r2SCAN meta-GGA gives BiAuO2 in P2_1/m a ρ_calc of 10.37 g/cc and an energy of cohesion of 3.66 eV per atom.